DFT results

At the r2SCAN, from the optical spectrum level, full-Heusler LiPd2Si shows a plasma energy of the free electrons of 7.72 eV. According to PBEsol, from the optical spectrum, CaCuSbAs (space group P4/nmm, no. 129) (wavelength: 633, thickness: 10) has a plasma energy of the free electrons of 5.41 eV. At the r2SCAN+rVV10, from the optical spectrum level, PtInGa (space group F-43m, no. 216) shows a plasma energy of the free electrons of 8.14 eV. According to r2SCAN+rVV10, from the optical spectrum, Lu2GeC (space group P63/mmc, no. 194) has a plasma energy of the free electrons of 4.73 eV. According to r2SCAN, from the optical spectrum, Mg6IrAl2 (space group P-62m) has a plasma energy of the free electrons of 5.14 eV. According to r2SCAN+rVV10, from the optical spectrum, ZrSCl (space group Pmmn) has a plasma energy of the free electrons of 4.14 eV. According to r2SCAN+rVV10, from the optical spectrum, Hf2SnN MAX phase (space group P63/mmc, no. 194) has a plasma energy of the free electrons of 5.72 eV. According to r2SCAN, from the optical spectrum, ZnAl (space group P63/mmc, no. 194) has a plasma energy of the free electrons of 9.15 eV. At the r2SCAN, from the optical spectrum level, ordered SrIn2.5Al0.5 (space group P4/mmm, no. 123) shows a plasma energy of the free electrons of 6.35 eV. According to PBEsol, from the optical spectrum, MgHf2N3 (space group R3m, no. 160) (wavelength: 633, thickness: 10) has a plasma energy of the free electrons of 4.11 eV. At the r2SCAN+rVV10, from the optical spectrum level, CsTlC4 (space group Immm, no. 71) shows a plasma energy of the free electrons of 4.38 eV. At the r2SCAN+rVV10, from the optical spectrum level, HgIn2NbF6 (space group R-3) shows a plasma energy of the free electrons of 3.55 eV.